We ran rVV10 on Lu2S3 (lutetium(III) sulfide) [Pnma, No. 62] and found that its energy of formation is -2.13 eV/atom.
When CaZn2S2Te [P3m1, No. 156] is calculated with PBEsol, the energy of formation is -0.95 eV/atom.
We ran HSE06 on Mg2AgGaTe4 [I-42m, No. 121] and found that its energy of formation is -0.71 eV/atom.
When Ag2N2C2SO [Pm] is calculated with LDA, the energy of formation is -0.02 eV/atom.
We ran PET-OMat-S (machine-learned potential) on TaTiGeSi3 [C2, No. 5] and found that its energy of formation is -0.45 eV/atom.
We ran r²SCAN+D3(BJ) on Au2CdHfSe2Te2 [Fmm2, No. 42] and found that its energy of formation is -0.41 eV/atom.
We ran WC on CuLa2N2 [I4/mmm, No. 139] (remark: doubtful: it includes the strain energy of another functional's geometry) and found that its energy of formation is -1.25 eV/atom.
When LaRh3Ga2 [P6/mmm, No. 191] is calculated with r²SCAN, the energy of formation is -0.87 eV/atom.
We ran PET-OMat-S (machine-learned potential) on BaFe2C2 [I4/mmm] and found that its energy of formation is -0.06 eV/atom.
When MgHgZn2S4 [P3m1, No. 156] is calculated with PBEsol, the energy of formation is -0.79 eV/atom.
We ran PET-OMat-S (machine-learned potential) on KInS2 [P3m1, No. 156] and found that its energy of formation is -0.81 eV/atom.
We ran PET-OMat-S (machine-learned potential) on TiIrAs [P-62m, No. 189] and found that its energy of formation is -0.64 eV/atom.
We ran PET-OMat-S (machine-learned potential) on ScAu2Cd [Fm-3m, No. 225] and found that its energy of formation is -0.61 eV/atom.
We ran PBEsol on MgZnS2 [Pna2_1, No. 33] and found that its energy of formation is -1.12 eV/atom.
We ran WC on RbK2LaBr6 [R3, No. 146] (remark: doubtful: it includes the strain energy of another functional's geometry) and found that its energy of formation is -1.97 eV/atom.
When Hg4SSeTe2 [Amm2, No. 38] is calculated with r²SCAN, the energy of formation is -0.20 eV/atom.
When Rb4NaH5 [R-3m, No. 166] is calculated with r²SCAN, the energy of formation is -0.23 eV/atom.
We ran PBEsol on Sr2CdP2 [Cmc21] and found that its energy of formation is -0.94 eV/atom.
We ran HSE06 on HfTa2N [P4/nmm, No. 129] (remark: doubtful: it includes the strain energy of another functional's geometry) and found that its energy of formation is -0.87 eV/atom.
We ran r²SCAN+SOC on Ca3Cd2As4 [C2/m, No. 12] (remark: doubtful: it includes the strain energy of another functional's geometry) and found that its energy of formation is -0.95 eV/atom.
When Ag2CdGeTeSe3 [Cm] is calculated with r²SCAN, the energy of formation is -0.32 eV/atom.
We ran optB88-vdW on AgCuIn2 [Amm2] (remark: doubtful: it includes the strain energy of another functional's geometry) and found that its energy of formation is 0.05 eV/atom.
When MgY2ScN [P4/mmm, No. 123] is calculated with PET-OMAD-S (machine-learned potential), the energy of formation is -0.86 eV/atom.
We ran HSE06 on Zn3Si5 [R-3m, No. 166] (remark: doubtful: it includes the strain energy of another functional's geometry) and found that its energy of formation is 0.50 eV/atom.
When TaZnGe2 [P4/mmm, No. 123] is calculated with r²SCAN+rVV10, the energy of formation is 0.17 eV/atom.
When HfTi4NbN6 [P4/mmm, No. 123] is calculated with optB88-vdW (remark: doubtful: it includes the strain energy of another functional's geometry), the energy of formation is -1.91 eV/atom.
We ran HSE06 on InAl3P2As2 [Cm, No. 8] (remark: doubtful: it includes the strain energy of another functional's geometry) and found that its energy of formation is -0.59 eV/atom.
When InGa2AlAs4 [R3m, No. 160] is calculated with r²SCAN+D3(BJ)-ATM (remark: doubtful: it includes the strain energy of another functional's geometry), the energy of formation is -0.45 eV/atom.
We ran r²SCAN on SnCdHgZnS4 [Pm, No. 6] and found that its energy of formation is -0.55 eV/atom.
When LaAuPdIn [R3m] is calculated with mBEEF (remark: doubtful: it includes the strain energy of another functional's geometry), the energy of formation is -0.84 eV/atom.
In the lab, Na3P (Na3As type, P63/mmc) shows a formation enthalpy of -32 kcal/mol. We ran r²SCAN on Na3P (sodium phosphide) [P6/mmm, No. 191] and found that its energy of formation is -0.40 eV/atom.
When La2C [P4/mmm, No. 123] is calculated with SevenNet-0 (machine-learned potential), the energy of formation is 0.02 eV/atom.